| compound | space group | system | functional | remark | result |
|---|---|---|---|---|---|
| tetragonal CoGa3 | P4_2/mnm | - | r2SCAN | - | density of states within about 0.4 eV of the Fermi level 0.332 states/eV per atom |
| triclinic Si6CSn4Ge | P1 | (010)-plane biaxial strain: -0.5% | LDA | - | density of states within about 0.4 eV of the Fermi level 0.082 states/eV per atom; energy relative to the unstrained cell 0.593 meV/atom; mean in-plane stress, positive in tension -0.902 GPa |
| monoclinic ZrNb2VN4 | P2/m | ferromagnetic configuration | AM05 | - | density of states within about 0.4 eV of the Fermi level 0.588 states/eV per atom; spin polarisation near the Fermi level 19.53 %; largest spin moment on one atom 0.926 μB |
| monoclinic Zr4HfAlN6 | C2/m | - | r2SCAN | - | density of states within about 0.4 eV of the Fermi level 0.254 states/eV per atom; shear modulus (Hill average) 102.5 GPa; Young's modulus (Hill average) 254.1 GPa; Poisson's ratio (Hill average) 0.239; longitudinal speed of sound in a polycrystal 6.515 km/s; transverse speed of sound in a polycrystal 3.815 km/s |
| triclinic Pt7Ni4 | P-1 | - | vdW-DF-cx | - | density of states within about 0.4 eV of the Fermi level 1.494 states/eV per atom; spin polarisation near the Fermi level -33.31 %; largest spin moment on one atom 0.729 μB |
| cubic Ni4AgSe8 | F-43m | - | r2SCAN | - | density of states within about 0.4 eV of the Fermi level 0.555 states/eV per atom |
| orthorhombic Tl2SbBi | Ima2 | - | PBEsol | - | density of states within about 0.4 eV of the Fermi level 0.213 states/eV per atom; energy relative to the P-4m2 order 0.261 meV/atom |
| rhombohedral In7NAs6 | R3m | lattice fixed to that of In7NP6 | PBEsol | - | density of states within about 0.4 eV of the Fermi level 0.072 states/eV per atom |
| hexagonal Ag5Al4 | P6_3/mcm | - | SCAN+rVV10 | - | density of states within about 0.4 eV of the Fermi level 0.289 states/eV per atom |
| AlC4O2F2 | P-1 | - | PBEsol | - | density of states within about 0.4 eV of the Fermi level 0.143 states/eV per atom |
| orthorhombic BeCu2PbTe4 | Ama2 | - | HSE06 | - | density of states within about 0.4 eV of the Fermi level 0.231 states/eV per atom |
| orthorhombic Fe5Sn2Si | Cmmm | - | PBEsol | not the ground state | density of states within about 0.4 eV of the Fermi level 1.029 states/eV per atom; spin polarisation near the Fermi level 14.47 %; largest spin moment on one atom 2.590 μB |
| Pd5Ag2Cu2Sn3 | Imm2 | -1.2% uniaxial strain along [001] | PBEsol | - | density of states within about 0.4 eV of the Fermi level 0.390 states/eV per atom; energy relative to the unstrained cell 0.295 meV/atom; uniaxial stress, positive in tension -0.478 GPa |
| trigonal InB7P6As2 | P3m1 | (0001)-plane biaxial strain: +0.8% | rMS-RPBEl | - | density of states within about 0.4 eV of the Fermi level 0.110 states/eV per atom |
| orthorhombic Ti3Ni4Ge4 | Immm | (001) in-plane biaxial strain of +1%, no out-of-plane cell relaxation | r2SCAN | - | density of states within about 0.4 eV of the Fermi level 0.563 states/eV per atom; energy relative to the unstrained cell 3.028 meV/atom; mean in-plane stress, positive in tension 3.732 GPa |
| monoclinic Hf3V4N7 | C2/m | lattice fixed to that of Hf3Nb4N7 | HISS | - | density of states within about 0.4 eV of the Fermi level 0.096 states/eV per atom |